| compound | space group | case | functional | remark | result |
|---|---|---|---|---|---|
| SnGeSi4 | I-4m2 | -0.75% biaxial strain parallel to (001) | PET-OMat-S (machine-learned potential) | - | energy relative to the unstrained cell 1.038 meV/atom; mean in-plane stress, positive in tension -0.970 GPa |
| CuAgP | F-43m | - | r2SCAN-L | - | calculated band gap 0.00 eV |
| BaSrCuO2Se | I4/mmm | +1.5% biaxial strain in the (001) plane, other dimensions held | DFT-PBEsol | - | lowest optical phonon at the zone centre (negative if imaginary) 77.42 cm⁻¹ |
| magnesium germanium nitride (MgGeN2) | I-42d | - | PET-OMat-S (machine-learned potential) | - | formation energy -0.61 eV/atom |
| Cu2AuAg6Sn3 | C2/m | - | PET-OMAD-S (machine-learned potential) | - | bulk modulus 96 GPa |
| CaBePH | P3m1 | - | TASK | - | calculated smallest direct gap 3.130 eV |
| B5N4P | I-4 | - | DFT (LDA) | - | calculated band gap 3.12 eV |
| CaGe4O9 | C2 | - | r2SCAN+D3(BJ)-ATM | doubtful | hole mass (harmonic mean over directions) 4.696 m_e |